Relaxed structures from a DFT study of Si on C's site near the interface of SiO2 on 4H-SiC(11-20)

They can include metastable forms and reference structures, such as a clean host or a free molecule. Learned potentials proposed many of the starting structures, and made any amorphous part.

A periodic cell (C79H4O57Si107, charge +1, net moment 1 μB), relaxed in r2SCAN:
247
Lattice="10.6618 0 0 0 10.0772 0 0.455 0.5969 26.1351" pbc="T T T"
C 8.105 2.134 0.508
Si 2.812 0.179 0.601
C 2.829 2.099 0.575
C 4.561 7.099 0.638
Si 6.353 7.646 0.649
C 6.425 9.541 0.62
Si 8.126 0.236 0.703
Si 4.577 5.207 0.69
C 10.06 7.244 0.731
C 1.095 9.536 0.74
Si 1.027 2.658 0.761
Si 6.335 2.749 0.75
C 0.943 4.554 0.761
C 6.345 4.621 0.795
Si 9.931 5.375 0.761
Si 1.185 7.692 0.869
Si 9.03 2.755 2.116
Si 0.137 0.199 2.204
Si 5.459 0.175 2.15
C 5.471 2.063 2.244
Si 3.708 2.694 2.165
C 3.696 4.577 2.22
C 9.038 4.645 2.249
C 7.283 7.132 2.207
Si 3.731 7.737 2.225
Si 9.058 7.796 2.216
C 3.687 9.641 2.174
C 9.027 9.683 2.215
C 0.129 2.082 2.256
Si 1.924 5.189 2.266
Si 7.26 5.249 2.285
C 1.996 7.058 2.354
Si 2.814 0.196 3.719
Si 8.142 0.223 3.737
C 2.807 2.088 3.725
C 8.147 2.116 3.705
Si 6.393 7.759 3.743
C 1.042 9.637 3.744
C 6.373 9.643 3.71
Si 1.026 2.709 3.777
Si 6.365 2.71 3.762
C 1.031 4.59 3.802
C 6.363 4.6 3.796
Si 4.593 5.227 3.757
Si 9.924 5.24 3.783
C 4.626 7.126 3.752
C 9.93 7.141 3.766
Si 1.049 7.747 3.799
Si 0.151 0.198 5.282
Si 5.482 0.197 5.258
C 0.146 2.089 5.314
C 5.481 2.09 5.301
Si 3.703 2.715 5.269
Si 9.034 2.723 5.27
C 3.705 4.604 5.302
C 9.036 4.609 5.315
Si 1.93 5.233 5.316
Si 7.26 5.237 5.314
C 1.938 7.129 5.328
C 7.27 7.133 5.294
Si 3.714 7.755 5.274
Si 9.04 7.763 5.291
C 3.707 9.643 5.26
C 9.033 9.654 5.279
Si 2.821 0.203 6.792
Si 8.149 0.204 6.811
C 2.818 2.098 6.818
C 8.147 2.097 6.823
Si 1.039 2.719 6.842
Si 6.371 2.718 6.833
Si 4.6 5.24 6.833
Si 9.929 5.239 6.84
C 4.603 7.133 6.811
C 9.93 7.136 6.834
Si 1.045 7.76 6.84
Si 6.376 7.76 6.818
C 1.043 9.649 6.826
C 6.375 9.647 6.807
C 1.043 4.607 6.859
C 6.373 4.607 6.854
Si 5.491 0.203 8.34
Si 3.709 2.733 8.349
Si 3.712 7.762 8.326
C 3.713 9.653 8.326
Si 0.151 0.207 8.358
C 0.151 2.099 8.393
C 5.487 2.098 8.383
Si 9.038 2.72 8.363
C 3.716 4.616 8.386
C 9.041 4.607 8.381
Si 1.936 5.24 8.386
Si 7.267 5.239 8.379
C 1.936 7.137 8.381
C 7.261 7.133 8.367
Si 9.033 7.761 8.352
C 9.041 9.648 8.352
Si 2.812 0.246 9.829
C 2.814 2.13 9.883
C 8.157 2.094 9.918
Si 1.039 2.729 9.932
Si 6.38 2.718 9.919
C 1.05 4.611 9.937
C 6.386 4.609 9.935
Si 4.611 5.237 9.925
Si 9.935 5.237 9.905
C 4.613 7.128 9.866
C 9.922 7.13 9.885
Si 1.019 7.765 9.89
Si 6.388 7.762 9.899
C 6.391 9.646 9.884
C 1.05 9.659 9.897
Si 8.171 10.276 9.887
Si 3.597 7.849 11.239
C 3.696 9.71 11.321
Si 3.706 2.695 11.436
C 1.882 7.133 11.423
C 7.309 7.119 11.444
Si 9.107 7.758 11.435
C 9.085 9.644 11.419
Si 5.496 10.281 11.399
C 5.489 2.096 11.473
C 10.822 2.098 11.515
Si 9.051 2.718 11.451
C 3.73 4.615 11.496
C 9.065 4.603 11.458
Si 1.947 5.239 11.47
Si 7.283 5.221 11.467
Si 10.854 10.275 11.455
C 2.793 2.002 12.924
C 6.458 9.686 12.915
Si 2.85 10.187 12.921
Si 8.209 10.273 12.941
C 8.144 2.085 12.996
Si 6.372 2.689 13.035
C 6.401 4.6 13.046
Si 9.989 5.234 12.975
C 9.998 7.119 12.988
Si 1.123 7.746 13.043
Si 6.621 7.829 12.999
C 1.075 9.615 13.017
Si 1.071 2.718 13.072
C 1.127 4.625 13.055
Si 4.589 5.07 13.122
Si 4.359 7.505 13.274
C 3.985 9.29 14.156
C 9.06 9.567 14.435
Si 3.601 2.505 14.472
Si 9.031 2.734 14.464
C 9.079 4.619 14.5
Si 7.325 5.291 14.535
Si 9.11 7.714 14.511
Si 5.575 10.18 14.486
Si 10.776 10.207 14.528
C 5.396 1.993 14.554
C 10.777 2.027 14.617
Si 2.043 5.28 14.626
C 7.362 7.158 14.564
C 3.736 4.398 14.662
C 2.085 7.17 14.664
H 8.565 9.957 15.333
Si 3.56 8.177 15.489
H 2.925 1.916 15.649
O 1.007 4.966 15.837
O 9.886 6.942 15.802
O 6.295 9.479 15.794
O 5.536 2.624 15.878
O 6.433 4.995 15.874
Si 10.078 5.284 15.937
O 0.55 9.435 15.908
O 8.492 2.335 15.976
O 0.376 2.4 16.034
Si 5.021 4.204 16.044
O 4.866 7.325 16
Si 6.431 7.848 16.041
Si 1.318 8.067 16.306
O 2.772 8.736 16.754
Si 9.716 2.782 16.981
O 9.631 4.414 17.235
O 4.34 4.529 17.45
O 7.15 7.503 17.443
O 0.982 7.208 17.634
O 9.703 2.05 18.383
Si 4.447 4.25 19.039
Si 7.093 8.1 18.973
O 5.616 8.772 19.02
O 8.409 9.044 19.102
Si 1.413 7.652 19.152
O 3.952 2.76 19.328
O 3 7.937 19.264
O 6.003 4.386 19.433
O 0.452 8.921 19.443
O 3.648 10.352 19.568
O 3.542 5.297 19.846
Si 4.198 8.877 19.802
Si 9.282 2.153 19.947
O 7.725 2.516 20.075
Si 9.678 9.274 20.104
Si 3.253 1.65 20.248
O 1.173 6.424 20.176
O 7.214 7.074 20.201
O 1.659 1.898 20.278
O 9.606 0.723 20.584
Si 6.815 3.705 20.66
O 10.163 3.221 20.769
Si 2.376 5.623 20.925
Si 0.964 2.88 21.361
O 7.712 4.836 21.361
O 9.604 8.4 21.437
O 4.467 8.547 21.359
O 1.781 4.259 21.512
Si 7.167 6.322 21.637
O 5.762 3.192 21.744
O 3.695 1.676 21.798
O 3.015 6.484 22.136
O 5.64 6.328 22.174
Si 4.38 7.316 22.405
Si 4.96 2.154 22.665
O 0.971 2.193 22.837
O 8.085 6.948 22.811
Si 8.933 8.321 22.89
O 5.874 0.886 22.995
O 7.935 9.539 23.196
Si 7.164 0.665 23.939
O 8.053 2.027 23.913
O 4.43 7.914 23.898
O 4.507 2.878 24.022
O 10.038 3.759 24.035
O 10.125 8.271 23.984
Si 0.844 3.096 24.175
O 2.206 3.994 24.337
O 7.593 4.568 24.425
Si 8.635 3.302 24.727
Si 3.632 3.669 25.107
Si 3.972 8.373 25.364
Si 10.31 8.999 25.405
O 6.461 10.508 25.405
O 4.319 5.1 25.508
Si 7.781 5.811 25.483
O 7.466 7.439 25.459
O 0.98 9.97 25.512
O 3.875 10.011 25.46
O 9.159 10.136 25.52
O 0.742 2.454 25.661
H 6.013 2.91 25.725
O 9.391 5.668 25.658
O 2.485 7.759 25.689
H 1.925 5.543 26.023

A periodic cell (C79H4O57Si107, charge +1, net moment 1 μB), relaxed in r2SCAN:
247
Lattice="10.6618 0 0 0 10.0772 0 0.455 0.5969 26.1351" pbc="T T T"
C 8.099 2.127 0.513
Si 2.802 0.174 0.612
C 2.819 2.094 0.577
C 6.416 9.532 0.61
Si 8.115 0.226 0.705
Si 4.567 5.203 0.705
C 4.549 7.092 0.651
C 10.05 7.236 0.738
Si 6.34 7.637 0.652
Si 1.015 2.648 0.759
Si 6.326 2.738 0.757
C 0.929 4.545 0.766
C 6.332 4.61 0.804
Si 9.917 5.367 0.771
C 1.086 9.53 0.751
Si 1.175 7.684 0.876
Si 9.016 2.743 2.123
Si 0.122 0.186 2.213
Si 5.444 0.164 2.151
C 5.457 2.052 2.249
Si 3.693 2.683 2.172
C 3.68 4.566 2.228
C 7.267 7.12 2.213
Si 3.716 7.726 2.236
Si 9.043 7.785 2.224
C 3.671 9.63 2.185
C 9.011 9.672 2.221
C 0.114 2.07 2.252
C 9.022 4.634 2.257
Si 1.907 5.176 2.273
Si 7.244 5.237 2.294
C 1.98 7.045 2.361
Si 2.795 0.181 3.732
Si 8.122 0.208 3.746
C 2.788 2.072 3.729
C 8.128 2.101 3.711
C 6.352 9.628 3.717
Si 1.007 2.693 3.78
Si 6.346 2.695 3.77
C 1.011 4.574 3.806
C 6.344 4.585 3.804
Si 4.573 5.212 3.766
Si 9.904 5.225 3.792
C 4.607 7.111 3.76
C 9.909 7.127 3.775
Si 1.029 7.732 3.807
Si 6.374 7.744 3.751
C 1.022 9.622 3.754
Si 0.127 0.18 5.292
Si 5.458 0.179 5.271
C 0.122 2.07 5.315
C 5.458 2.071 5.308
Si 3.679 2.695 5.275
Si 9.011 2.705 5.278
C 3.681 4.584 5.307
C 9.012 4.591 5.322
Si 1.907 5.214 5.322
Si 7.236 5.219 5.323
C 1.915 7.11 5.334
C 7.247 7.116 5.303
Si 3.692 7.735 5.282
Si 9.017 7.745 5.301
C 3.683 9.624 5.278
C 9.007 9.636 5.291
Si 2.792 0.179 6.813
Si 8.12 0.184 6.826
C 2.79 2.073 6.822
C 8.119 2.077 6.83
Si 1.011 2.697 6.846
Si 6.343 2.697 6.843
Si 4.572 5.215 6.838
Si 9.901 5.219 6.848
C 4.578 7.109 6.814
C 9.903 7.116 6.844
Si 1.018 7.737 6.847
Si 6.35 7.738 6.829
C 1.014 9.626 6.839
C 6.345 9.626 6.826
C 1.015 4.584 6.862
C 6.346 4.586 6.862
Si 3.687 7.731 8.328
C 5.456 2.073 8.394
C 10.779 2.074 8.395
Si 3.677 2.699 8.355
Si 9.005 2.699 8.372
C 3.683 4.584 8.385
C 9.01 4.586 8.387
Si 1.906 5.214 8.388
Si 7.236 5.218 8.389
C 1.911 7.111 8.383
C 7.233 7.112 8.379
Si 9.005 7.739 8.366
C 3.68 9.621 8.359
C 9.004 9.627 8.373
Si 5.457 10.255 8.367
Si 10.779 10.259 8.37
C 2.773 2.07 9.878
C 8.12 2.074 9.926
Si 1.004 2.699 9.931
Si 6.344 2.695 9.935
C 1.016 4.583 9.935
C 6.353 4.588 9.944
Si 4.573 5.2 9.924
Si 9.903 5.215 9.911
C 4.579 7.102 9.858
C 9.901 7.109 9.896
Si 0.992 7.735 9.89
Si 6.36 7.735 9.916
C 1.005 9.627 9.916
C 6.345 9.622 9.922
Si 2.772 10.276 9.87
Si 8.125 10.255 9.911
Si 3.57 7.813 11.247
Si 3.657 2.64 11.416
C 1.861 7.103 11.421
C 7.308 7.111 11.45
Si 9.075 7.739 11.444
C 3.658 9.667 11.416
C 5.45 2.065 11.49
C 10.783 2.081 11.511
Si 9.014 2.701 11.456
C 3.67 4.51 11.45
C 9.032 4.587 11.462
Si 1.916 5.202 11.464
Si 7.249 5.207 11.476
C 9.018 9.626 11.454
Si 5.455 10.257 11.453
Si 10.789 10.259 11.46
C 2.74 2.013 12.926
C 8.122 2.062 13.002
Si 6.358 2.655 13.05
C 6.389 4.535 13.043
Si 9.947 5.229 12.978
Si 4.585 7.062 13.012
C 9.964 7.111 13.009
Si 1.079 7.729 13.01
Si 6.607 7.844 13.022
C 1.003 9.605 13.016
C 6.36 9.694 13.01
Si 2.747 10.225 12.966
Si 8.137 10.262 12.994
Si 1.025 2.722 13.061
C 1.081 4.615 13.05
Si 4.534 4.872 13.078
Si 3.554 2.472 14.498
Si 8.989 2.745 14.458
C 9.043 4.62 14.501
Si 7.288 5.288 14.523
C 3.746 9.572 14.468
C 9.022 9.557 14.484
Si 10.714 10.246 14.507
C 5.38 2.015 14.598
C 10.731 2.05 14.597
Si 1.975 5.251 14.622
C 2.011 7.149 14.609
C 7.342 7.155 14.588
Si 9.086 7.697 14.563
Si 5.51 10.219 14.616
C 3.671 4.351 14.678
Si 3.762 7.765 14.94
H 8.534 9.942 15.387
H 2.881 1.843 15.653
O 5.496 2.642 15.919
O 0.964 4.977 15.859
O 6.406 4.986 15.862
Si 10.031 5.292 15.947
O 9.826 6.932 15.87
O 3.114 9.187 15.851
O 6.23 9.444 15.868
O 0.614 9.563 15.892
O 8.453 2.331 15.968
O 0.339 2.407 16.017
Si 4.985 4.22 16.043
Si 1.578 8.294 16.015
O 4.839 7.244 16.054
Si 6.397 7.806 16.075
Si 9.678 2.78 16.969
O 9.589 4.406 17.24
O 1.553 7.555 17.418
O 4.355 4.582 17.463
O 7.123 7.483 17.478
O 9.666 2.031 18.361
Si 4.558 4.289 19.036
Si 1.717 7.801 19.021
Si 7.231 8.126 18.98
O 8.636 8.936 19.037
O 5.871 8.998 19.121
O 3.301 8.065 19.17
O 3.978 2.839 19.345
O 6.13 4.323 19.379
O 0.653 8.959 19.401
O 3.784 10.446 19.61
Si 4.425 9.01 19.842
Si 9.326 2.124 19.943
O 3.766 5.375 19.903
O 1.405 6.496 19.922
Si 9.863 9.248 20.07
O 7.772 2.448 20.177
O 7.264 7.086 20.201
Si 3.309 1.725 20.272
O 1.712 1.94 20.262
O 9.723 0.696 20.543
O 10.2 3.24 20.709
Si 6.877 3.688 20.675
Si 2.491 5.697 20.84
Si 1.008 2.958 21.308
O 1.806 4.359 21.396
O 7.754 4.843 21.363
O 9.75 8.398 21.422
O 4.599 8.616 21.393
Si 7.211 6.333 21.635
O 5.785 3.237 21.75
O 3.711 1.748 21.831
O 3.044 6.588 22.074
O 5.687 6.354 22.188
Si 4.436 7.36 22.403
Si 4.999 2.192 22.681
O 1 2.289 22.789
O 8.151 6.975 22.778
Si 9.005 8.342 22.849
O 5.913 0.914 22.979
O 7.996 9.563 23.138
Si 7.203 0.659 23.921
O 8.083 2.027 23.919
O 4.44 7.919 23.91
O 4.541 2.896 24.046
O 10.04 3.782 24.04
O 10.156 8.279 23.983
Si 0.853 3.134 24.16
O 2.223 4.018 24.329
O 7.588 4.565 24.428
Si 8.643 3.309 24.736
Si 3.636 3.674 25.116
Si 3.967 8.369 25.375
Si 10.307 8.994 25.413
O 6.476 10.48 25.377
O 4.313 5.106 25.52
Si 7.766 5.805 25.493
O 7.447 7.43 25.458
O 0.971 9.97 25.526
O 3.873 10.008 25.474
O 9.149 10.125 25.521
O 0.752 2.459 25.633
H 6.01 2.89 25.732
O 9.375 5.664 25.67
O 2.478 7.759 25.693
H 1.911 5.538 26.03

A periodic cell (C79H4O57Si107, charge +1, net moment 1 μB), relaxed in r2SCAN:
247
Lattice="10.6618 0 0 0 10.0772 0 0.455 0.5969 26.1351" pbc="T T T"
C 8.112 2.13 0.505
Si 2.82 0.176 0.598
C 2.836 2.095 0.572
C 4.568 7.095 0.635
Si 6.36 7.642 0.646
C 6.433 9.538 0.617
Si 8.133 0.232 0.7
Si 6.342 2.745 0.747
Si 4.584 5.203 0.687
C 10.067 7.24 0.728
C 1.102 9.532 0.737
Si 1.034 2.654 0.758
C 0.95 4.55 0.758
C 6.352 4.617 0.793
Si 9.938 5.372 0.758
Si 1.192 7.688 0.866
Si 5.466 0.171 2.147
Si 9.037 2.751 2.113
Si 0.144 0.195 2.201
C 5.478 2.059 2.24
Si 3.715 2.69 2.162
C 3.703 4.573 2.216
C 9.045 4.641 2.246
C 7.29 7.128 2.204
Si 3.738 7.733 2.222
Si 9.065 7.792 2.213
C 3.694 9.637 2.171
C 9.034 9.679 2.212
C 0.136 2.078 2.252
Si 1.931 5.185 2.263
Si 7.267 5.245 2.282
C 2.003 7.054 2.351
Si 2.821 0.192 3.716
Si 8.149 0.219 3.734
C 2.814 2.084 3.722
C 8.154 2.112 3.702
C 4.633 7.122 3.749
Si 6.4 7.755 3.74
C 1.049 9.633 3.741
C 6.38 9.639 3.707
Si 1.033 2.705 3.774
Si 6.372 2.706 3.759
C 1.038 4.586 3.799
C 6.37 4.596 3.793
Si 4.599 5.223 3.754
Si 9.931 5.236 3.78
C 9.936 7.137 3.763
Si 1.056 7.743 3.796
Si 0.158 0.194 5.279
Si 5.489 0.193 5.255
C 0.153 2.085 5.311
C 5.488 2.086 5.298
Si 3.71 2.711 5.266
Si 9.041 2.719 5.267
C 3.712 4.6 5.299
C 9.043 4.605 5.312
Si 1.937 5.229 5.313
Si 7.267 5.233 5.311
C 1.945 7.125 5.325
C 7.277 7.129 5.291
Si 3.721 7.751 5.271
Si 9.047 7.759 5.288
C 3.714 9.639 5.257
C 9.04 9.65 5.277
Si 2.828 0.199 6.789
Si 8.156 0.2 6.808
C 2.825 2.094 6.815
C 8.154 2.094 6.82
Si 1.046 2.715 6.839
Si 6.378 2.715 6.83
Si 4.607 5.236 6.83
Si 9.936 5.236 6.837
C 4.61 7.129 6.808
C 9.937 7.132 6.831
Si 1.052 7.756 6.837
Si 6.383 7.756 6.815
C 1.05 9.645 6.823
C 6.382 9.643 6.804
C 1.05 4.603 6.856
C 6.38 4.603 6.851
Si 5.498 0.199 8.337
Si 3.717 2.729 8.346
Si 3.719 7.759 8.323
Si 9.04 7.757 8.35
C 3.72 9.65 8.323
C 9.048 9.645 8.349
Si 0.158 0.203 8.355
C 0.158 2.095 8.39
C 5.494 2.094 8.38
Si 9.046 2.716 8.36
C 3.723 4.612 8.383
C 9.048 4.603 8.378
Si 1.943 5.236 8.383
Si 7.274 5.235 8.376
C 1.943 7.133 8.378
C 7.268 7.13 8.364
Si 2.819 0.243 9.826
C 2.821 2.126 9.88
C 8.164 2.09 9.915
Si 1.046 2.725 9.93
Si 6.387 2.714 9.916
C 1.057 4.607 9.934
C 6.394 4.606 9.932
Si 4.618 5.233 9.922
Si 9.943 5.233 9.902
C 4.62 7.124 9.863
C 9.929 7.126 9.882
Si 1.026 7.761 9.886
Si 6.394 7.758 9.896
C 6.398 9.642 9.881
C 1.057 9.655 9.894
Si 8.178 10.272 9.884
Si 3.605 7.845 11.236
C 3.704 9.706 11.318
Si 3.714 2.691 11.433
Si 9.058 2.714 11.448
C 1.889 7.129 11.419
C 7.315 7.115 11.441
Si 9.114 7.754 11.432
C 9.092 9.64 11.416
Si 5.503 10.277 11.395
C 5.496 2.092 11.47
C 10.83 2.094 11.512
C 3.737 4.611 11.493
C 9.072 4.599 11.455
Si 1.954 5.235 11.467
Si 7.29 5.217 11.464
Si 0.199 10.271 11.452
C 2.8 1.999 12.921
C 6.465 9.682 12.912
Si 2.857 10.183 12.918
Si 8.216 10.269 12.937
C 8.151 2.081 12.993
Si 6.379 2.686 13.031
C 6.409 4.596 13.042
Si 9.996 5.23 12.972
C 10.006 7.115 12.984
Si 1.13 7.742 13.039
Si 6.628 7.824 12.996
C 1.082 9.611 13.014
Si 1.078 2.714 13.069
C 1.135 4.622 13.052
Si 4.597 5.067 13.119
Si 4.364 7.501 13.271
C 3.992 9.287 14.154
C 9.067 9.564 14.432
Si 3.609 2.502 14.468
Si 9.039 2.731 14.461
C 9.087 4.615 14.497
Si 7.332 5.287 14.532
Si 9.117 7.71 14.508
Si 5.582 10.176 14.483
Si 10.783 10.204 14.525
C 5.403 1.99 14.551
C 10.785 2.023 14.614
Si 2.051 5.276 14.622
C 7.369 7.154 14.561
C 3.744 4.394 14.659
C 2.094 7.166 14.66
H 8.572 9.953 15.33
Si 3.568 8.173 15.486
H 2.933 1.912 15.646
O 1.014 4.962 15.833
O 9.893 6.939 15.799
O 6.302 9.475 15.791
O 5.543 2.619 15.875
O 6.441 4.991 15.871
Si 10.086 5.281 15.933
O 0.557 9.431 15.904
O 8.498 2.332 15.973
O 0.383 2.396 16.031
Si 5.029 4.199 16.041
O 4.874 7.322 15.997
Si 6.439 7.844 16.038
Si 1.325 8.063 16.303
O 2.779 8.733 16.751
Si 9.723 2.779 16.978
O 9.638 4.411 17.232
O 4.349 4.525 17.447
O 7.157 7.499 17.44
O 0.989 7.204 17.63
O 9.707 2.048 18.38
Si 4.456 4.246 19.036
Si 7.101 8.096 18.97
O 5.624 8.768 19.018
Si 1.421 7.647 19.149
O 8.417 9.039 19.099
O 3.959 2.757 19.326
O 3.008 7.934 19.262
O 6.012 4.381 19.43
O 0.46 8.917 19.44
O 3.657 10.349 19.563
O 3.552 5.293 19.843
Si 4.206 8.873 19.799
Si 9.289 2.149 19.945
O 7.732 2.51 20.076
Si 9.687 9.27 20.101
Si 3.261 1.645 20.245
O 1.181 6.418 20.172
O 7.223 7.068 20.197
O 1.666 1.893 20.275
O 9.615 0.719 20.58
Si 6.821 3.7 20.659
O 10.171 3.217 20.766
Si 2.385 5.619 20.922
Si 0.972 2.876 21.357
O 7.719 4.831 21.36
O 9.612 8.396 21.434
O 4.473 8.545 21.357
O 1.79 4.255 21.508
Si 7.174 6.318 21.634
O 5.766 3.19 21.741
O 3.702 1.669 21.796
O 3.022 6.482 22.132
O 5.647 6.325 22.17
Si 4.387 7.313 22.401
Si 4.966 2.15 22.662
O 0.978 2.19 22.834
O 8.092 6.945 22.808
Si 8.941 8.317 22.887
O 5.883 0.883 22.991
O 7.943 9.536 23.192
Si 7.172 0.661 23.936
O 8.061 2.023 23.91
O 4.437 7.91 23.895
O 4.513 2.872 24.02
O 10.045 3.756 24.033
O 10.132 8.266 23.981
Si 0.851 3.092 24.172
O 2.213 3.991 24.334
O 7.601 4.564 24.422
Si 8.643 3.299 24.724
Si 3.639 3.665 25.104
Si 3.979 8.369 25.361
Si 10.317 8.995 25.402
O 6.469 10.504 25.401
O 4.327 5.096 25.505
Si 7.788 5.807 25.48
O 7.472 7.435 25.456
O 0.987 9.966 25.51
O 3.882 10.007 25.457
O 9.166 10.132 25.517
O 0.749 2.45 25.657
H 6.02 2.906 25.722
O 9.398 5.664 25.655
O 2.492 7.755 25.686
H 1.931 5.539 26.02

A periodic cell (C79H4O57Si107, charge +2), relaxed in r2SCAN:
247
Lattice="10.6618 0 0 0 10.0772 0 0.455 0.5969 26.1351" pbc="T T T"
C 2.853 2.103 0.549
C 8.113 2.13 0.506
Si 2.831 0.185 0.595
C 4.578 7.104 0.636
Si 6.369 7.646 0.65
C 6.438 9.542 0.644
Si 8.137 0.236 0.712
Si 1.046 2.655 0.742
Si 6.345 2.75 0.75
C 0.958 4.55 0.745
Si 4.591 5.215 0.687
Si 9.945 5.373 0.748
C 10.078 7.242 0.723
C 1.115 9.535 0.735
C 6.356 4.621 0.793
Si 1.204 7.69 0.856
Si 9.047 2.748 2.104
Si 0.154 0.193 2.196
Si 5.476 0.167 2.164
C 0.148 2.076 2.24
C 5.487 2.055 2.243
Si 3.726 2.689 2.151
C 3.713 4.571 2.213
C 9.054 4.638 2.238
Si 1.941 5.181 2.25
C 7.302 7.127 2.204
Si 3.747 7.734 2.218
Si 9.077 7.79 2.208
C 3.703 9.638 2.171
C 9.046 9.676 2.216
Si 7.277 5.243 2.277
C 2.014 7.05 2.338
Si 2.831 0.186 3.711
Si 8.161 0.211 3.735
C 2.825 2.077 3.714
C 8.166 2.103 3.699
Si 4.612 5.215 3.745
C 4.646 7.114 3.741
Si 6.412 7.747 3.737
C 1.061 9.624 3.736
C 6.392 9.63 3.718
Si 1.045 2.697 3.761
Si 6.385 2.699 3.755
C 1.049 4.577 3.787
C 6.382 4.588 3.791
Si 9.943 5.227 3.769
C 9.949 7.128 3.757
Si 1.067 7.735 3.78
Si 0.169 0.181 5.269
Si 5.501 0.18 5.257
C 0.166 2.07 5.3
C 5.501 2.072 5.298
Si 3.724 2.698 5.255
Si 9.055 2.705 5.258
C 3.726 4.586 5.292
C 9.056 4.59 5.305
Si 1.952 5.216 5.294
Si 7.282 5.219 5.302
C 1.959 7.11 5.304
C 7.291 7.114 5.288
Si 3.734 7.739 5.256
Si 9.059 7.745 5.278
C 3.726 9.626 5.255
C 9.052 9.635 5.277
Si 2.84 0.181 6.781
Si 8.169 0.181 6.803
C 2.841 2.075 6.809
C 8.169 2.073 6.818
Si 1.062 2.695 6.821
Si 6.395 2.695 6.824
C 1.066 4.581 6.839
C 6.397 4.583 6.848
Si 4.625 5.218 6.814
Si 9.954 5.215 6.822
C 4.626 7.111 6.792
C 9.952 7.111 6.822
Si 1.065 7.737 6.806
Si 6.396 7.736 6.806
C 1.063 9.625 6.816
C 6.395 9.623 6.809
Si 3.737 2.706 8.333
Si 9.064 2.689 8.35
C 1.959 7.106 8.335
Si 3.734 7.736 8.294
Si 9.051 7.731 8.334
C 3.732 9.627 8.324
C 9.06 9.618 8.349
Si 0.17 10.256 8.342
Si 5.511 10.251 8.336
C 0.175 2.068 8.377
C 5.512 2.068 8.383
C 3.745 4.589 8.374
C 9.068 4.575 8.37
Si 1.963 5.211 8.353
Si 7.296 5.208 8.364
C 7.285 7.102 8.361
C 4.648 7.096 9.831
Si 1.033 7.731 9.822
Si 2.83 10.295 9.822
C 2.844 2.103 9.876
C 8.185 2.055 9.917
Si 1.064 2.688 9.906
Si 6.411 2.68 9.912
C 1.081 4.569 9.908
C 6.422 4.572 9.931
Si 4.652 5.21 9.897
Si 9.967 5.198 9.883
C 9.934 7.093 9.873
Si 6.415 7.727 9.886
C 1.066 9.623 9.887
C 6.412 9.609 9.891
Si 8.191 10.238 9.879
Si 3.625 7.823 11.17
C 1.911 7.092 11.307
C 3.714 9.679 11.322
Si 3.745 2.642 11.427
Si 9.084 2.667 11.441
Si 1.984 5.197 11.419
Si 9.12 7.715 11.422
C 9.091 9.597 11.427
Si 0.206 10.219 11.446
Si 5.514 10.233 11.403
C 10.849 2.036 11.491
C 5.529 2.051 11.483
C 3.782 4.593 11.486
C 9.106 4.556 11.45
Si 7.328 5.17 11.454
C 7.313 7.069 11.468
C 2.831 1.95 12.915
Si 10.042 5.184 12.945
Si 1.213 7.68 12.919
Si 2.873 10.138 12.935
Si 8.202 10.218 12.944
C 8.187 2.038 13.016
Si 1.105 2.647 13.019
Si 6.417 2.618 13.05
C 1.159 4.532 12.995
C 10.061 7.069 12.98
Si 6.586 7.733 13.028
C 1.103 9.551 13.035
C 6.43 9.602 12.951
C 6.488 4.538 13.053
Si 4.689 4.934 13.091
Si 4.205 7.497 13.267
C 2.584 6.915 14.088
C 3.925 9.247 14.27
Si 2.192 5.17 14.449
Si 9.134 7.714 14.448
C 9.09 9.541 14.439
Si 3.661 2.422 14.459
Si 9.093 2.704 14.475
C 9.167 4.622 14.517
Si 5.55 10.109 14.538
Si 10.809 10.182 14.544
C 5.451 1.921 14.574
C 10.835 2.002 14.59
C 3.84 4.294 14.617
Si 7.38 5.245 14.564
C 7.392 7.112 14.609
H 8.57 9.899 15.336
Si 3.388 7.924 15.452
H 2.973 1.866 15.646
O 1.192 5.167 15.75
O 10.145 7.052 15.816
O 6.307 9.427 15.826
O 5.583 2.556 15.899
O 6.474 4.935 15.886
Si 10.251 5.25 15.898
O 8.599 2.347 16.011
O 0.489 2.474 15.968
O 0.521 9.52 16.026
Si 5.061 4.134 16.054
O 4.801 7.314 16.066
Si 6.382 7.802 16.09
O 2.288 7.848 16.606
Si 0.697 8.051 16.663
Si 9.853 2.784 16.981
O 9.843 4.431 17.226
O 4.327 4.533 17.411
O 7.137 7.475 17.477
O 0.385 7.518 18.119
O 9.848 2.048 18.38
Si 4.321 4.417 19.032
Si 7.064 8.124 18.994
O 5.545 8.718 19.011
O 8.362 9.113 19.08
O 2.812 8.24 19.217
O 3.862 2.934 19.384
O 5.838 4.642 19.515
Si 1.237 7.97 19.467
O 3.81 10.512 19.608
O 7.719 2.844 19.695
O 3.329 5.494 19.706
Si 4.149 8.965 19.809
O 0.406 9.321 19.776
Si 9.217 2.303 19.87
O 7.247 7.145 20.244
Si 9.503 9.474 20.206
Si 3.246 1.76 20.283
O 1.638 1.927 20.275
O 1.128 6.734 20.49
O 9.224 0.907 20.649
Si 6.774 3.826 20.558
O 10.137 3.301 20.724
Si 2.318 5.732 20.971
Si 0.928 2.934 21.331
O 7.7 4.871 21.345
O 4.363 8.54 21.345
O 1.726 4.329 21.444
O 9.423 8.531 21.476
O 5.869 3.071 21.625
Si 7.195 6.357 21.662
O 3.655 1.804 21.839
O 3.083 6.412 22.214
O 5.669 6.38 22.18
Si 4.393 7.332 22.426
Si 4.986 2.205 22.647
O 0.942 2.237 22.796
O 8.123 6.915 22.858
O 5.809 0.894 23.041
Si 8.872 8.34 22.963
O 7.82 9.491 23.31
O 8.028 2.019 23.914
O 4.467 7.955 23.899
Si 7.103 0.682 23.982
O 4.597 3.023 23.97
O 10.03 3.754 24.036
O 10.127 8.306 23.978
Si 0.844 3.104 24.161
O 2.221 3.983 24.305
O 7.593 4.563 24.425
Si 8.629 3.292 24.724
Si 3.656 3.699 25.082
Si 3.99 8.383 25.368
Si 10.326 9.012 25.41
O 4.309 5.136 25.509
Si 7.792 5.809 25.478
O 7.48 7.438 25.461
O 1.001 9.973 25.508
O 3.885 10.018 25.455
O 9.175 10.147 25.529
O 6.438 10.56 25.462
O 0.759 2.452 25.642
O 9.402 5.67 25.648
H 6.013 2.928 25.728
O 2.504 7.761 25.675
H 1.939 5.544 26.009
